DFT results

Q: What does DFT (r2SCAN) give for the Mg-Bi compound Mg₂Bi (space group P6/mmm, hexagonal)?
A: The density of states N(E) averaged over approximately EF ± 0.2 eV is 0.468 states/eV per atom and the mean carrier speed at the Fermi energy is 9.857 10⁵ m/s.

Q: What does DFT (r2SCAN) give for the Fe-Co-Al compound FeCoAl₂ (space group Fm3̄m, cubic) (remark: doubtful)?
A: The density of states N(E) averaged over approximately EF ± 0.2 eV is 0.574 states/eV per atom.

Q: What does DFT (LDA) give for BaSrNb2O6 (space group P4/mmm)?
A: The density of states N(E) averaged over approximately EF ± 0.2 eV is 0.257 states/eV per atom.

Task: estimate the DFT (PBE) result for the barium lead titanium oxide Ba₂PbTiO₆ (space group P4/mmm, tetragonal) (remark: doubtful).
Answer: density of states N(E) averaged over approximately EF ± 0.2 eV 0.039 states/eV per atom

Q: What does DFT (LDA) give for TmZn (space group Pm-3m)?
A: The density of states N(E) averaged over approximately EF ± 0.2 eV is 4.832 states/eV per atom, the mean carrier speed at the Fermi energy is 0.699 10⁵ m/s, the spin polarization near EF is -89.00 % and the maximum spin magnetic moment on a single atom is 1.224 μB.

Task: estimate the vdW-DF2 result for Ta2VN3 (space group P-6).
Answer: density of states N(E) averaged over approximately EF ± 0.2 eV 0.226 states/eV per atom

Q: What does LAK give for Hf2ZrTiSi4 (space group Pmm2)?
A: The density of states N(E) averaged over approximately EF ± 0.2 eV is 0.383 states/eV per atom.

Q: What does DFT (LDA) give for the copper zinc oxide CuZnO₂ (space group P4̄m2, tetragonal) ((001) in-plane biaxial strain of +3%, no out-of-plane cell relaxation)?
A: The density of states N(E) averaged over approximately EF ± 0.2 eV is 0.643 states/eV per atom and the avg. in-plane stress (+ = tension) is 9.248 GPa.

Task: estimate the DFT (r2SCAN) result for Hg₂PCl (space group P3m1, trigonal).
Answer: density of states N(E) averaged over approximately EF ± 0.2 eV 0.138 states/eV per atom

Task: estimate the DFT (LDA) result for the Ta-Mo compound TaMo (space group Cmmm, orthorhombic).
Answer: density of states N(E) averaged over approximately EF ± 0.2 eV 0.642 states/eV per atom and mean carrier speed at the Fermi energy 7.225 10⁵ m/s

Task: estimate the DFT (PBEsol) result for the platinum nickel silicide PtNi₃Si₄ (space group Pm, monoclinic) (uniaxial strain ∥ [010]: +3%).
Answer: density of states N(E) averaged over approximately EF ± 0.2 eV 0.284 states/eV per atom

Task: estimate the TPSS result for BC8 tin.
Answer: density of states N(E) averaged over approximately EF ± 0.2 eV 0.294 states/eV per atom